Computed values

r2SCAN meta-GGA run on hexagonal intermetallic HfCoGa (11-20) surface (No. 189), Ga termination above 2 Hf and, on the other side, 2 Ga termination above 3 Co finished: surface energy averaged over both terminations = 2.19 J m-2, average tensile surface stress (τ11 + τ22)/2 = 2.0 N/m
HSE06 hybrid DFT run on orthorhombic lutetium copper oxide Lu2Cu2O5 (001) surface (No. 33), half a plane of O termination above Cu, from the bulk band edges finished: conduction band minimum below the vacuum level = 3.34 eV
r2SCAN meta-GGA run on Ta1−xNbx (x = 0.75) (No. 229), random solid solution finished: formation enthalpy = 0.00 eV/atom
r2SCAN with HSE06 band edges run on orthorhombic lithium tantalate (No. 62), nickel incorporated on the lithium sublattice (Ni_{Li}), in the growth that favours it most (remark: further charges may be stable) finished: defect formation energy at the valence band maximum (q = +3) = -5.28 eV, defect formation energy at the valence band maximum (q = +2) = -4.22 eV, defect formation energy at the valence band maximum (q = +1) = -2.67 eV, defect formation energy at the valence band maximum (q = 0) = 1.32 eV, defect formation energy at the valence band maximum (q = -1) = 5.86 eV
r2SCAN meta-GGA run on Ba3(BO3)P (P63/mmc), (0001) surface, ending in half a plane of P over Ba, from the bulk band edges finished: IP = 4.29 eV
r2SCAN with HSE06 band edges run on monoclinic lanthanum oxyorthosilicate (No. 15), promethium incorporated on the lanthanum sublattice (Pm_{La}), site 8f at 0.15 0.12 0.83, in the growth that favours it most finished: defect formation energy at the valence band maximum (q = +3) = -2.52 eV, defect formation energy at the valence band maximum (q = 0) = 0.03 eV
r2SCAN+rVV10 with HSE06 band edges run on BaAl2Te4 (P4/nbm), Al on Te's site (remark: further charges may be stable) finished: no. of unpaired electrons for defect charge +3 = 0.00, no. of unpaired electrons for defect charge +1 = 0.00, no. of unpaired electrons for defect charge 0 = 1, no. of unpaired electrons for defect charge -1 = 0.00
r2SCAN+U run on spinel zinc manganite, neutral missing oxygen atom (V_{O}), O-rich finished: energy of formation = 4.15 eV
DD-RSH-CAM run on cubic magnesium arsenide (No. 206), arsenic self-interstitial (As_{i}) (remark: further charges may be stable) finished: E(3+/2+) - E_VBM = 0.61 eV, E_CBM - E(3+/2+) = 1.71 eV, E(2+/+) - E_VBM = 0.65 eV, E_CBM - E(2+/+) = 1.67 eV, E(+/0) - E_VBM = 0.82 eV, E_CBM - E(+/0) = 1.50 eV
r2SCAN with HSE06 band edges run on monoclinic O9P2Te2 (No. 9), nitrogen incorporated on the oxygen sublattice (N_{O}), site 4a at 0.48 0.11 0.39, in the growth that favours it most finished: midgap formation energy = 2.62 eV
r2SCAN meta-GGA run on orthorhombic vanadium boride V2B3 (110) surface (No. 63), V termination above V and B finished: out-of-plane displacement of outer vanadium atoms (positive away from the slab centre) = -0.19 Å
HSE06 hybrid DFT run on orthorhombic BaN2O2Si2 (No. 60), missing oxygen atom (V_{O}) (remark: further charges may be stable) finished: E(2+/+) - E_VBM = 2.14 eV, E_CBM - E(2+/+) = 2.30 eV, E(+/0) - E_VBM = 2.38 eV, E_CBM - E(+/0) = 2.06 eV